compound, space group, case, theory, remark, solute-vacancy binding energy (positive if they attract) [eV]
NiSi, Pnma, "Zn migration by the vacancy mechanism, on Si's site, paired with a vacancy of Si, axes b < a < c", r2SCAN meta-GGA, not checked against measurements, -0.14
TiAlN2, I41/amd, "Ag migration by the vacancy mechanism, an ordered alloy, on N's site, paired with a vacancy of N", PBEsol on r2SCAN geometries, not checked against measurements, 0.84
CW, "P-6m2, No. 187", "vacancy-mediated migration of ruthenium, C-site substitutional–vacancy pair, vacancy also on the C site", PBEsol on r2SCAN geometries, not checked against measurements; the host rearranges differently round the pair and the lone vacancy, 1.30
AlCTi2, "P63/mmc, No. 194", "vacancy-mediated migration of ruthenium, Al-site substitutional–vacancy pair, vacancy also on the Al site", PBEsol on r2SCAN geometries, not checked against measurements, 0.33
CMo, "P-6m2, No. 187", "vacancy-mediated migration of ruthenium, C-site substitutional–vacancy pair, vacancy also on the C site", RPBE on r2SCAN geometries, not checked against measurements; may not be converged with the cell's size; the host rearranges differently round the pair and the lone vacancy, 1.30
N2TaTi, "I41/amd, No. 141", "vacancy-mediated migration of aluminum, ordered compound, not a random alloy, X_N–V_N pair (X = migrating atom)", PBEsol on r2SCAN geometries, not checked against measurements, 0.98
B2Zr, "P6/mmm, No. 191", "vacancy-mediated migration of aluminum, Zr-site substitutional–vacancy pair, vacancy also on the Zr site", optB86b-vdW on r2SCAN geometries, not checked against measurements; may not be converged with the cell's size, 0.04
B2Ti, "P6/mmm, No. 191", "vacancy-mediated migration of cobalt, Ti-site substitutional–vacancy pair, vacancy also on the Ti site", PBEsol on r2SCAN geometries, not checked against measurements; may not be converged with the cell's size, 0.21